F interstitial at the (101) twin boundary in MnP-type NiSi, lowest-energy site, one solute atom per 1.01 nm² / DFT-r2SCAN / distance from the F solute to the nearest Ni atom 2.32 Å